DFT results

DFT (r2SCAN) run on Ru8GeSi7 in Pm-3m finished: calculated energy gap = 0.0 eV